Computed values

PBE run on SnGe (space group C2/m), (010) plane strained biaxially by +4.5% finished: average volume per atom = 24 Å³ per atom
PBEsol run on ScInN2 (space group P3m1) (remark: without LO-TO splitting) finished: maximum zone-center phonon frequency (no LO-TO splitting) = 560 cm-1
PBE+U run on CsLaVO4 (space group P4/nmm) finished: a-axis lattice constant = 4.018 angstrom, cell parameter along the c axis = 14.26 angstrom
PBE run on Al5PAs2Sb2 (space group Imm2) finished: electron band mass = 0.35 m_e